Computed values

DD-PBE0 on HSE06 geometries run on monoclinic HfO2 [P21/c], Au(Hf) center, charge +2, spin 1/2, about C1 symmetry, nucleus: Hf with 7 O at 2.02 to 2.24 Å, 2.15 Å from the atom with the most spin finished: N↑ − N↓ in the atom's Voronoi cell = -0.011 electrons
r2SCAN+rVV10 run on t-phase ZrO2 (P42/nmc) with 6.25% Gd (cation-site basis) and 1.56% compensating O vacancies (O-site basis), epitaxially strained to the (111) plane of the polar phase at -1% biaxial strain, in its own lowest-energy orientation, single Zr30Gd2O63 SQS finished: ρ = 6.256 g cm⁻³, effective polar phonon frequency = 223 cm-1
HSE06 on r2SCAN geometries run on low-density non-crystalline InGaZnO4 (mass density 4.75 g/cm³), O atom (neighbours Ga at 1.84 Å (which has 4 O), Zn at 1.88 Å (3 O), Ga at 1.98 Å (3 O); 3.1 Å from the defect) at an O vacancy (charge 0; the missing O was bonded to 1 Ga and 2 Zn; nearest metals Ga at 1.5 Å, Zn at 1.7 Å, Zn at 2.8 Å, In at 3.1 Å and Ga at 3.6 Å) (remark: such values missed their lab check; a learned potential made the glass) finished: C_Q(¹⁷O) = 5.31 MHz, electric-field-gradient (EFG) asymmetry η = 0.39
scalar-relativistic MP2 run on S–Cr pair (neutral atoms, isolated), pair energy minus the sum of the isolated-atom energies, lowest state found (remark: not checked against measurements) finished: potential energy of interaction with the atoms 0.2 Å apart = 7414.5 eV, potential energy of interaction with the atoms 0.25 Å apart = 4752.8 eV, potential energy of interaction with the atoms 0.3 Å apart = 3121.0 eV, potential energy of interaction with the atoms 0.35 Å apart = 2119.8 eV, potential energy of interaction with the atoms 0.4 Å apart = 1496.1 eV, potential energy of interaction with the atoms 0.45 Å apart = 1083.6 eV
DFT-HSE06 run on oxygen interstitial defect in amorphous In-Ga-Zn oxide of metal composition In:Ga:Zn = 1:3:6, at a site where it rests at charge 0 as a peroxide ion, with O bonded to Ga at 1.95 Å, Zn at 2.00 Å, Zn at 2.23 Å, and O bonded to In at 2.31 Å, In at 2.36 Å (remark: a learned potential made the glass; not checked against measurements, and a related check on crystals missed; a single hole may be bound too weakly; one site in one model; includes a lasting rearrangement of the glass) finished: E_CBM - E(−1/−2) = 1.61 eV, E(−1/−2) - E_VBM = 0.97 eV
DFT-r2SCAN run on Sc-doped wurtzite AlN with Sc on 41.7% of cation sites, filling adjacent (0001) planes one after another, zero stress, Al28Sc20N48 supercell, homogeneous polarization switching via the layered hexagonal phase finished: c-axis spontaneous polarization, half the polarization change on switching = 115.2 μC cm⁻²
PBEsol + a Boltzmann size-effect model run on hexagonal Laves phase ScOs2, orientation-averaged, single crystal, diffuse surface scattering (p = 0) (remark: not checked against measurements; its bulk resistivity comes from a calculation that missed its lab check; the mean free path is too short for Boltzmann transport to be reliable) finished: electrical resistivity as a 5 nm thin film at 295 K = 82.2 uOhm cm, electrical resistivity as a 10 nm thin film at 295 K = 75.1 uOhm cm, electrical resistivity as a 20 nm thin film at 295 K = 71.7 uOhm cm, electrical resistivity as a 50 nm thin film at 295 K = 69.9 uOhm cm
LAK on r2SCAN geometries run on amorphous ternary oxide containing indium and gallium in a mole ratio of 1 to 2, O atom (bonded to 1 In and 2 Ga; to 1 In and 3 Ga without the defect; 3.40 Å from the defect) at interstitial H (charge -1; as a hydroxyl; nearest metals Ga at 2.3 Å, Ga at 2.6 Å, Ga at 2.7 Å, In at 2.8 Å and Ga at 3.1 Å) (remark: such values missed their lab check; a learned potential made the glass; metals trap two of the electrons, and in HSE06 such forms are almost never as stable as charge +1; includes a lasting rearrangement of the glass) finished: C_Q(¹⁷O) = 4.60 MHz
r2SCAN with spin–orbit coupling run on IrIn3 [Pnma], r2SCAN-optimized geometry with lattice parameters c < a < b finished: Sharvin conductance per unit area through the (001) plane = 0.315 ×10¹⁵ S/m², Sharvin conductance per unit area through the (100) plane = 0.309 ×10¹⁵ S/m², Sharvin conductance per unit area through the (010) plane = 0.311 ×10¹⁵ S/m², Sharvin conductance per unit area through the (110) plane = 0.295 ×10¹⁵ S/m², Sharvin conductance per unit area through the (101) plane = 0.302 ×10¹⁵ S/m², Sharvin conductance per unit area through the (011) plane = 0.305 ×10¹⁵ S/m²
DFT-HSE06 run on CuAu-I GaAlAs2, Rh(Ga) center, chemically ordered alloy (remark: less sure for a partly filled d or f shell; a charge may not be stable) finished: E(+2/+1) - E_VBM = 0.07 eV, E_CBM - E(+2/+1) = 1.78 eV, E(−1/−2) - E_VBM = 1.77 eV, E_CBM - E(−1/−2) = 0.08 eV
rev-vdW-DF2 run on fully passivated Si(100)-2×1 with one NH2 on each dimer atom along one side of the row and one H on each along the other, band of the rock of NH2 bonded to Si (the higher in wavenumber of 2 such; one mode per cell) at the reacting site after the step N-H* + MoO2Cl2 → N-MoO2Cl* + HCl, simulation cell of 1.2 nm² (remark: not checked against measurements; the product may have lower forms) finished: infrared intensity I_⊥ (per cell, field perpendicular to the surface plane) = 0.1 km/mol
DFT-PBEsol run on Cl substituting for Si at the (111) twin boundary in MnP-type NiSi, 0.88 solute atoms per nm² (remark: not checked against measurements) finished: energy of segregation from the same kind of site in bulk NiSi to the most stable site (negative if bound) = -0.61 eV
r2SCAN+rVV10 run on N/RuAl(110) with 4.0 N atoms nm⁻² adsorbed on the originally clean surface, cell area 1.00 nm² (remark: r2SCAN+rVV10's magnetism here may be an artefact) finished: number of severed backbonds in the slab cell = 0.0
r2SCAN+rVV10//rev-vdW-DF2 run on decomposition of surface-bound MoO2Cl2 to surface-bound MoO2Cl and Cl on Mo(110) with 14.3 coadsorbed Zn atoms per nm², A = 1.12 nm² (remark: the same calculation in rev-vdW-DF2 missed its lab check on clean surfaces' barriers) finished: E_a from the adsorbed reactant = 0.18 eV, E_TS relative to the gas-phase reactant = -1.61 eV, transition-state destabilisation relative to the clean surface, both energies referenced to the gas (positive = less stable) = 3.43 eV
DFT-r2SCAN run on Ta2N [P-31m], chlorine diffusing interstitially, resting state: Cl_N + kicked-out N (remark: not checked against measurements; the lowest interstitial has a host atom off its site, which may take a high barrier to reach; the small cell strains the saddle, raising its energy; reaching this path from the most stable site may cost more) finished: activation barrier for 3D migration neglecting zero-point vibrational energy = 1.95 eV, activation barrier for 3D migration including zero-point vibrational energy = 1.95 eV
transition-state theory on rev-vdW-DF2//r2SCAN+rVV10 run on amorphous Si2N2O substrate exposing 1.7 NH2, 3.4 OH and 3.4 NH sites per square nanometer, reaction Ru(tmm)(CO)3 → Ru(tmm)(CO)2* + CO (Ru(tmm)(CO)3 = tricarbonyl(trimethylenemethane)ruthenium) at a full inhibitor layer of (dimethylamino)trimethylsilane (bound by SiMe3(NMe2) + H* → SiC3H9* + C2H7N; 2.5 per nm²), 1.18 nm² supercell, gas pressure 10 Pa (remark: not checked against measurements; a spectator ligand has slipped on or left its metal; its edge-sharing tetrahedra may be unusually reactive; one patch of a glass that a learned potential made; the slab has a lower form; with estimated vibrations) finished: Arrhenius activation energy for desorption of the gaseous product at 250 °C = 0.09 eV, log10(k_des/s⁻¹) of the gaseous product at 250 °C = 12.5
DFT-HSE06 run on wurtzite Al0.67Sc0.33N with Ti on 4.17% of the cation sites and C on 4.17% of the anion sites, stress-free, one quasi-random Al30Sc16Ti2C2N46 cell (remark: this method missed its lab check) finished: calculated bandgap (counting any defect levels) = 3.9 eV
rev-vdW-DF2 run on 3-layer stack of MoSi2N4 in AbBcBbA BcCaCcB AbBcBbA stacking, sites labeled bottom to top, uppercase for anions and lowercase for cations (remark: not checked against measurements) finished: a (fixed at the monolayer value) = 2.903 Å, interlayer binding energy per unit area per interface = 22.91 meV Å⁻², electrostatic potential of the top vacuum region relative to the bottom one = 0.0 mV, out-of-plane 2D polarization (positive upward) = 0.000 pC/m
HSE06 on r2SCAN geometries run on Ge-substituted β-Ga2O3 (C2/m, Ge on Ga sites, Ge/(Ge+Ga) = 8.33 at.%, 3.2×10²¹ cm⁻³), neutral dopant in a periodic supercell, site coordinated by 4 O, undoped r2SCAN lattice parameters, C_s site symmetry, without SOC (remark: this method missed its lab check; another form is close in energy, and other methods may prefer it) finished: optical effective mass of electrons m*_opt = 0.514 m₀, unscreened Drude plasma energy = 2.92 eV
B2GP-PLYP-D3(BJ)//ωB97X-D3(BJ) run on gas-phase dissociative electron attachment e⁻ + SnMe3(NCO) → SnMe3 + NCO⁻ (remark: not checked against measurements) finished: thermochemical onset at 0 K = 0.73 eV
RPBE//rev-vdW-DF2 run on SiF2 on Si-terminated Mo3Si(110) (remark: the same calculation in rev-vdW-DF2 missed its lab check on binding energies) finished: ΔG_ads (harmonic approximation, 200 °C, 10 Pa) = -0.27 eV, ΔG_ads (harmonic approximation, 300 °C, 10 Pa) = -0.02 eV, ΔG_ads (harmonic approximation, 400 °C, 10 Pa) = 0.22 eV
DFT-HSE06 run on threefold-coordinated Si atom bonded to two Ge and one Si close to the interface between a HfO2/SiO2 bilayer and Si0.75Ge0.25(001) epitaxially strained to Si, 0.6 Å into the Si0.75Ge0.25 from interface 4, the lower (001) face of Si0.75Ge0.25 against SiO2, total charge +1, reaction: Si-H + H in a bond of the channel → bare Si + H2 (remark: one path at one site in one model; an end point may not be fully relaxed; this method missed its lab check) finished: energy of the initial configuration referenced to the lone neutral dangling bond, a free H2 molecule and a hole at the Si0.75Ge0.25 VBM = -0.04 eV, energy of the transition state measured from the separated neutral dangling bond, H2 gas molecule and hole at the top of the Si0.75Ge0.25 valence band = 0.74 eV
PBE0-D3(BJ)//ωB97X-D3(BJ) run on gas-phase dissociation Ir(Me-amd)(CO)2 → Ir(Me-amd)(CO) + CO, Me-amd: N,N'-dimethylacetamidinato (remark: not checked against measurements) finished: bond dissociation energy at 0 K = 3.00 eV
PBEsol on r2SCAN geometries run on interstitial Co in 42% H a-SiC:H, average of the lowest-energy sites of the cells (remark: not checked against measurements; the glass is a bond-switching model; this method may prefer other sites) finished: E(+1/0) - E_VBM = 0.37 eV
r2SCAN+rVV10 run on amorphous SiOC (9 at.% C, no H, modeled as Si42C10O64), one He atom (remark: not checked against measurements; the glass is a bond-switching model; in some cells the top is approximate, as no saddle converged) finished: energy barrier for permeation from the gas phase to the highest saddle point on the most favourable path through the glass, median across 5 simulation cells = 0.12 eV, ZPE-corrected permeation barrier (highest point on the lowest-barrier path through the glass, relative to the free gas, median of 5 cells) = 0.15 eV, median diffusion barrier over 5 cells (highest point on the lowest-barrier path through the glass, relative to the lowest-energy site) = 0.16 eV, ZPE-corrected diffusion barrier (highest point on the lowest-barrier path through the glass, relative to the most stable site, median of 5 cells) = 0.18 eV
HSE06 (partly with r2SCAN force constants) + T-matrix and Boltzmann transport run on GaAs, Si(Ga) center, q = +1, defect density 1×10²⁰ cm⁻³, without phonon-carrier scattering (remark: the same calculation in r2SCAN missed its lab check on dopants that give free carriers; the defect's scattering is probably a little low) finished: κ_lat at 300 K with boundary scattering (L = 20 nm) = 6.51 W/mK, κ_lat at 300 K with boundary scattering (L = 100 nm) = 14.0 W/mK, κ_lat at 300 K with boundary scattering (L = 1000 nm) = 26.4 W/mK
scalar-relativistic ωB97M-V run on Mg–W pair (neutral atoms, isolated), energies in the center-of-mass system, collision at zero impact parameter, lowest state found (remark: not checked against measurements; lacks spin-orbit coupling, which matters here) finished: internuclear separation at closest approach for E = 1 eV = 2.146 Å, internuclear separation at closest approach for E = 3 eV = 1.947 Å, internuclear separation at closest approach for E = 10 eV = 1.631 Å, internuclear separation at closest approach for E = 30 eV = 1.315 Å, internuclear separation at closest approach for E = 100 eV = 1.021 Å
HSE06 on r2SCAN geometries run on a-InGaZnO (In:Ga:Zn = 1:2:1), O atom (bonded to 3 Ga and 1 Zn; 2.78 Å from the defect) at an O vacancy (charge +2; the missing O was bonded to 3 Ga; nearest metals Ga at 2.0 Å, Ga at 2.1 Å, Ga at 2.2 Å, Zn at 2.7 Å and Zn at 3.1 Å) (remark: such values missed their lab check; a learned potential made the glass) finished: C_Q(¹⁷O) = 2.24 MHz
ωB97X-D3(BJ) run on gaseous HfF4(OMe2), name: (dimethyl ether)tetrafluorohafnium finished: energy of zero-point vibrations = 2.468 eV
harmonic transition-state theory on RPBE//rev-vdW-DF2 run on formation of HCHO* and an adsorbed hydrogen atom from CH2OH* on silicon-terminated C49-type TiSi2(021) (Miller indices for a < c < b) finished: log10(k_f/s⁻¹) at 200 °C = 6.8, log10(k_f/s⁻¹) at 300 °C = 7.9, log10(k_f/s⁻¹) at 400 °C = 8.7
r2SCAN with HSE06 band edges run on InAl7N8 [Cm], Zn(Al) center, chemically ordered alloy, 4b position with a first shell of 4 N at a mean radius of 1.90 Å, each μ fixed at its elemental-phase value (remark: not checked against measurements) finished: E_form (E_F at midgap) = 3.50 eV, energetically most favorable charge state, Fermi level halfway between VBM and CBM = -1 e
harmonic transition-state theory on RPBE//rev-vdW-DF2 run on *CH2 → *CH + *H on TaSi2(10-12) (Si-terminated) finished: log10 of the site-normalized backward rate constant in s⁻¹ at unit coverages, 300 °C = 7.3